[r2SCAN+rVV10 on rescaled r2SCAN geometries] dititanium nitride in P4₂/mnm, No. 136, B at a vacancy trap on the Ti sublattice, B coordinated by 1 N (remark: not checked against measurements): interstitial B–vacancy binding energy without zero-point correction (positive = attractive) = 0.27 eV, energy released when the vacancy captures an interstitial B atom (positive if exothermic, with r²SCAN zero-point correction) = 0.29 eV
[PBEsol on rescaled r2SCAN geometries] RuO2 in P42/mnm, B trapped at a vacancy of Ru, B next to 3 O (remark: not checked against measurements; run without spin, though r2SCAN would give the crystal moments): interstitial B–vacancy binding energy without zero-point correction (positive = attractive) = 2.73 eV, energy released when the vacancy captures an interstitial B atom (positive if exothermic, with r²SCAN zero-point correction) = 2.73 eV
[RPBE on rescaled r2SCAN geometries] Ta2AlC in P63/mmc, B trapped at a vacancy of C, B next to 6 Ta (remark: not checked against measurements; the lowest interstitial has a host atom off its site, which may take a high barrier to reach; in the undisturbed crystal it would dissolve less, bind to vacancies more strongly and perhaps move faster): interstitial B–vacancy binding energy without zero-point correction (positive = attractive) = 2.88 eV, energy released when the vacancy captures an interstitial B atom (positive if exothermic, with r²SCAN zero-point correction) = 2.87 eV
[r2SCAN+rVV10 on rescaled r2SCAN geometries] Mo2C in Pbcn, B trapped at a vacancy of Mo, B next to 1 C and 4 Mo (remark: not checked against measurements): interstitial B–vacancy binding energy without zero-point correction (positive = attractive) = 0.91 eV, energy released when the vacancy captures an interstitial B atom (positive if exothermic, with r²SCAN zero-point correction) = 0.93 eV